Simulation summary

Crystal, Symmetry, Case, Theory, Remark, Result
La2Pd6P, R-3m, -, MACE-MPA-0 (machine-learned potential), -, elastic tensor component C44 26.70 GPa; νH 0.384; polycrystalline longitudinal elastic wave velocity vl 4.030 km/s; transverse elastic wave velocity in the polycrystal 1.750 km/s; elastic Debye temperature θD 221.3 K
TaGe2, "P3_212, #153", "Ga on the Ge site, sublattice concentration 1/18", DFT-r2SCAN, -, "lattice constant a 4.963 Å; unit-cell edge length c 6.754 Å; doped-site bond distance d_avg, averaged over the 10 nearest neighbours 2.784 Å; volume change per atom -0.141 %"
FeFr3F6(110) surface, "Fm-3m, #225", 10.1 Å thick, sX-LDA, -, largest local spin magnetic moment μ_spin 4.605 Bohr magnetons
In2La6Sb, "P-62m, #189", -, DFT-PBEsol, without LO-TO splitting, ω_max(Γ) 144 cm-1